Calculated properties

At the DFT-PBE level, orthorhombic ordered Ga0.5Al0.5Sb (Pmc21, #26) (sheared by +3.6% between the [100] and [010] axes) shows a lowest optical phonon at the zone centre (negative if imaginary) of 41.11 cm⁻¹. According to DFT-PBEsol, HfZr3O8 (Pm) (+1.2% biaxial strain in the (001) plane) has a volume of 11.8 Å³ per atom. According to DFT-HSE06, a two-dimensional crystal of ordered HfNCl0.5Br0.5 (remark: doubtful) has an ionization potential of 7.32 eV. At the DFT-PBEsol level, a two-dimensional crystal of InSe shows a calculated smallest direct gap of 1.408 eV.